DFT results

Q: What does RPBE//rev-vdW-DF2 give for the SiBr3I(a) → SiBr2I(a) + Br(a) step on the C49-TiSi2(021) slab terminated by Si (bulk cell with a < c < b) (remark: the reactant is unbound in this method, so this means little)?
A: The reaction barrier measured from the adsorbed reactant is 0.27 eV.

Task: estimate the r2SCAN on HSE06 geometries result for a vacancy of Ga in InGaZnO4 in P2/m (Ga and Zn ordered in rows, charge -2, spin 1/2, about Cs symmetry, nucleus: In with 6 O at 2.09 to 2.25 Å, 4.81 Å from the atom with the most spin, mean of 2 alike) (remark: this charge is never the stable one; a lower, rearranged state exists; the state is in doubt; the isotropic part lacks core polarization).
Answer: ¹¹⁵In isotropic hyperfine constant -22.5 MHz and ¹¹⁵In dipolar hyperfine coupling T (A∥ = A_iso + 2T) 0.59 MHz